DFT (PBEsol) gives Sn₃Ge₃P₅N₃ (space group P6̄) a density of states within about 0.4 eV of the Fermi level of 0.245 states/eV per atom and a highest zone-centre vibration of the computed cell of 565.4 cm⁻¹. LAK gives Na at the Ca position (next to 1 Ca, 12 Mg and 3 Sr) in ordered Sr₀.₂₅Ca₀.₇₅Mg₂ (space group P3m1) (1/9 substitution) a density of states within about 0.4 eV of the Fermi level of 0.596 states/eV per atom. optB88-vdW gives Nb₂InC MAX phase a density of states within about 0.4 eV of the Fermi level of 0.456 states/eV per atom. AM05 gives Nb3Bi (space group Pm-3n) a density of states within about 0.4 eV of the Fermi level of 0.673 states/eV per atom. DFT (PBEsol) predicts that neutral N on the C site in Nb₃MoCN₂ (space group I4mm) (35-atom host supercell) has a density of states within about 0.4 eV of the Fermi level of 0.492 states/eV per atom. PBE+D3(BJ) predicts that Sb at the Ge position in Cs₂GeCS (space group P6̄m2) (1/7 substitution) has a density of states within about 0.4 eV of the Fermi level of 0.437 states/eV per atom. r²SCAN+SOC predicts that Mo at the Zr position in Hf₂ZrCN₂ (space group I4/mmm) (1/5 substitution) has a density of states within about 0.4 eV of the Fermi level of 0.241 states/eV per atom. PBE+D3(BJ) gives Fe at the Mo position (site 2 of 2) in WMo₂ReS₈ (space group Pmm2) (1/4 substitution) a density of states within about 0.4 eV of the Fermi level of 0.391 states/eV per atom, a spin polarisation near the Fermi level of 29.62 %, a net spin moment of the cell of 2.336 μB and a largest spin moment on one atom of 1.942 μB. DFT (PBEsol) gives Te at the Sb position (site 3 of 5) in ordered In₀.₈Ga₀.₂Sb (space group R3m) (with 5% tellurium) a density of states within about 0.4 eV of the Fermi level of 0.094 states/eV per atom. DFT-LDA predicts that neutral Ru on the Ta site in Ti₂TaNbRu₄ (space group R3̄m) (32-atom host supercell) has a density of states within about 0.4 eV of the Fermi level of 0.829 states/eV per atom. WC predicts that ordered Hf₀.₅Zr₀.₅N (space group P4/mmm) has a density of states within about 0.4 eV of the Fermi level of 0.300 states/eV per atom. DFT (r2SCAN) predicts that K at the Sr position in SrPd₂PAs (space group P4mm) (with 25% potassium) has a density of states within about 0.4 eV of the Fermi level of 0.346 states/eV per atom. DFT (PBE) predicts that neutral As on the Ti site in BaTi₂As₂O (space group P4/mmm) (24-atom host supercell) has a density of states within about 0.4 eV of the Fermi level of 0.533 states/eV per atom. PBEsol+SOC predicts that Ti₂WSi₆ (space group C222) has a density of states within about 0.4 eV of the Fermi level of 0.303 states/eV per atom. DFT (PBEsol) gives the neutral Al self-interstitial in fluorite-type AuAl₂ (24-atom host supercell) a density of states within about 0.4 eV of the Fermi level of 0.246 states/eV per atom. DFT (r2SCAN) gives a neutral missing W atom (site 2 of 2) in ordered W₀.₇₅Mo₀.₂₅Si₂ (space group Cmmm) (36-atom host supercell) a density of states within about 0.4 eV of the Fermi level of 0.107 states/eV per atom. DFT-LDA gives Ag at the Sn position in SnSb₂S₂Te₂ (space group R3̄m) (with 14.3% silver) a density of states within about 0.4 eV of the Fermi level of 0.327 states/eV per atom. rev-vdW-DF2 predicts that Pt₁₉AuHg₄P₄ (space group I4/mmm) has a density of states within about 0.4 eV of the Fermi level of 0.419 states/eV per atom. r²SCAN+rVV10 gives Ga at the Si position in ordered TiSi₀.₅Ge₀.₅ (space group Pmmm) (with 12.5% gallium) a density of states within about 0.4 eV of the Fermi level of 0.563 states/eV per atom. TPSS gives Bi at the Ru position in RuIrO₄ (space group P4̄2₁m) (1/4 substitution) a density of states within about 0.4 eV of the Fermi level of 0.519 states/eV per atom. DFT-LDA gives a neutral Ge vacancy (next to 4 Ge) in PbGe3 (space group P-4m2) (32-atom cell) a density of states within about 0.4 eV of the Fermi level of 0.294 states/eV per atom. SCAN predicts that ordered Al₀.₇₅Ga₀.₂₅As (space group Pm3̄m) has a density of states within about 0.4 eV of the Fermi level of 0.381 states/eV per atom. DFT (PBE) gives F substituting for O (site 1 of 4) in WTiRu2O8 (space group Cmm2) (6.25% F) (remark: doubtful: the average over energy may be far from the value at the Fermi level itself, and can even change the other way) a density of states within about 0.4 eV of the Fermi level of 0.367 states/eV per atom. rSCAN gives LiCd (space group P4/mmm) a density of states within about 0.4 eV of the Fermi level of 0.293 states/eV per atom. LAK gives AuSn₂ (space group Pbca) a density of states within about 0.4 eV of the Fermi level of 0.279 states/eV per atom. r²SCAN+rVV10 gives Cu₅PdP₂As₂ (space group Fmm2) a density of states within about 0.4 eV of the Fermi level of 0.504 states/eV per atom. DFT (PBEsol) predicts that P substituting for C (site 2 of 3) in WTi4C5 (space group R-3m) (6.67% P) has a density of states within about 0.4 eV of the Fermi level of 0.284 states/eV per atom. revPBE predicts that BaPd₂PAs (space group P4/mmm) (remark: doubtful) has a density of states within about 0.4 eV of the Fermi level of 0.406 states/eV per atom. DFT (PBEsol) gives Pt at the Pd position in Pd₂Si (space group I4/mmm) (biaxial ε∥ = +1.5% on (001), doping level 1/16) a density of states within about 0.4 eV of the Fermi level of 0.411 states/eV per atom. r²SCAN+rVV10 predicts that the neutral Nb self-interstitial in WNbO₄ (space group P6̄m2) (24-atom host supercell) has a density of states within about 0.4 eV of the Fermi level of 0.219 states/eV per atom. DFT (r2SCAN) predicts that Li at the Mg position in MgAg₂ (space group Immm) (1/9 substitution) has a density of states within about 0.4 eV of the Fermi level of 0.250 states/eV per atom. GFN1-xTB (tight binding) predicts that P at the C position (site 4 of 4) in ordered Si₃.₅Ge₁.₅C₂ (space group R3m) (with 25% phosphorus) has a density of states within about 0.4 eV of the Fermi level of 0.198 states/eV per atom.